β-Si3N4(0001) with 6.0 NH2 and 6.0 NH per nm², reaction N-H* + HfCp(NMe2)3 → N-Hf(C5H5)(NMe2)2* + HNMe2 (first ligand exchange), 1.50 nm² cell
functional: RPBE//r²SCAN+rVV10
remark: r2SCAN+rVV10 missed its lab check on barriers
forward reaction barrier from the adsorbed state: 2.03 eV
TS energy vs. separated reactants: 2.59 eV
reverse barrier from the adsorbed products: 0.14 eV

GaN(0001), with NH2 on three in four of the top Ga atoms and NH3 on the rest, band of the rock of NH3 bonded to Ga (mixed with the wag of NH2 bonded to Ga; the higher in wavenumber of 2 such; 3 modes per cell), 1.0 nm² cell
functional: PBEsol
remark: not checked against measurements; the slab has an unscreened polarization field
surface-normal component of the infrared intensity per cell: 0.9 km/mol

transition state in the aqueous cleavage of the Si-Cl bond of Si(SiH3)3-Cl (a cluster model of silicon after a halogen's etch) by water (helped by NH4⁺), 3 further explicit waters, etchant at 1 mol/L, direct path with no adduct; at this point: Si-O forms, Si-Cl breaks and H transfer
functional: ωB97M-V/SMD//B3LYP-D4
WBI of the Si–Cl bond to the leaving group: 0.30
intrinsic atomic orbital partial charge on the central silicon atom: 0.35 e
IAO charge on the leaving Cl: -0.67 e
bond order (Wiberg) of the nascent Si–O bond: 0.45

amorphous indium zinc oxide with an atomic In:Zn ratio of 1:3, O atom (neighbours Zn at 1.97 Å (which has 3 O), In at 2.10 Å (5 O), In at 2.21 Å (6 O), Zn at 2.23 Å (4 O); 2.64 Å from the defect) at an O vacancy holding one H (charge +1; as H on metal; the missing O was bonded to 4 Zn; nearest metals Zn at 1.7 Å, Zn at 2.0 Å, Zn at 2.4 Å, Zn at 2.6 Å and Zn at 3.4 Å)
functional: HSE06 on r²SCAN geometries
remark: such values missed their lab check; a learned potential made the glass; includes a lasting rearrangement of the glass
¹⁷O quadrupolar coupling constant C_Q: 4.43 MHz
quadrupolar asymmetry parameter η_Q: 0.78

reaction Ru(C2H5)Cp(CO)2* → Ru(C2H4)Cp(CO)2* + H* on Ru(0001)
functional: harmonic transition-state theory on RPBE//rev-vdW-DF2
log10 of the rate constant of the forward reaction in s⁻¹ at 200 °C: 4.1
log10 of the rate constant of the forward reaction in s⁻¹ at 300 °C: 5.6
log10 of the rate constant of the forward reaction in s⁻¹ at 400 °C: 6.7
common logarithm of the rate constant of the back reaction in s⁻¹ per site, at 300 °C and unit coverages: -4.8
log10 of the reaction probability per gas-surface collision at 300 °C: -11.0

pair of neutral Cr and Br atoms in vacuum, zero of energy at infinitely separated atoms, lowest electronic state obtained
functional: scalar-relativistic Hartree-Fock
remark: not checked against measurements
interatomic potential at 1.2 Å: 52.14 eV
interatomic potential at 1.3 Å: 34.83 eV
interatomic potential at 1.4 Å: 22.95 eV
interatomic potential at 1.5 Å: 14.73 eV
interatomic potential at 1.6 Å: 9.024 eV
interatomic potential at 1.8 Å: 2.331 eV

Si vacancy near the interface of SiO2 on Si(001) under 1.5% biaxial tension, 2.1 Å into the Si from interface 1, Si coordination 4
functional: HSE06
remark: one site in one model; the defect moves or rebonds away from this site; includes a wider rearrangement of the stack; this method missed its lab check
+2/0 CTL with respect to the VBM of Si: 0.13 eV
depth of the (+2/0) transition level below the Si conduction band edge: 0.74 eV
thermodynamic transition level ε(+2/0) relative to the valence band maximum of amorphous SiO₂: 3.64 eV
conduction band minimum of amorphous SiO₂ minus the (+2/0) charge transition level: 3.83 eV

cubic nickel monoaluminide (NiAl) in Pm3̄m, free-standing 1.21 nm thick (110) film, 6 atomic layers thick, top surface covered by an ordered hydrogen overlayer at 8.6 atoms nm⁻², T = 300 K, current ∥ [001]
functional: PBEsol on rescaled r²SCAN geometries
remark: not checked against measurements
Sharvin conductance per width G_Sh/W at a Fermi-level offset of -0.2 eV: 13.1 G₀/nm
Sharvin conductance per width G_Sh/W at a Fermi-level offset of -0.1 eV: 12.1 G₀/nm
Sharvin conductance per width G_Sh/W at a Fermi-level offset of +0.1 eV: 12.1 G₀/nm
Sharvin conductance per width G_Sh/W at a Fermi-level offset of +0.2 eV: 11.5 G₀/nm

the gas-phase protolysis CoCp2 + HI → CoCpI + CpH
functional: PW6B95-D3(BJ)//ωB97X-D3(BJ)
remark: the same calculation in ωB97M-V missed its lab check on activation energies
transition-state enthalpy at 298 K (relative to the separated reactants, doublet path, step 2 of 2): 58.6 kJ/mol

single Ir atom on unsupported 1H-phase WS₂ monolayer with one W atom removed, adsorption site, 80-atom periodic sheet
functional: r²SCAN+rVV10
E_HOMO − E_vac (atom side): -5.29 eV
bottom empty electronic level, measured from the vacuum level on the side where the atom sits: -4.75 eV

SiH₂OCH(CH₂N(CH₃)₂)(CH₃)* dissociation to SiH₂* + dmap* over NiSi(111) (Ni/Si termination), dmap: 1-dimethylamino-2-propoxide
functional: RPBE//rev-vdW-DF2
E_a from the adsorbed reactant: 0.07 eV

reaction Zr(MeCp)* → Zr(cyclo[C(CH2)CHCHCHCH])* + H* on Si-terminated ZrSi2(021) (axes c < a < b)
functional: optB88-vdW//rev-vdW-DF2
remark: the same calculation in rev-vdW-DF2 missed its lab check; the barrier may be too low, as DFT didn't follow the whole path
E_a from the adsorbed reactant: 1.27 eV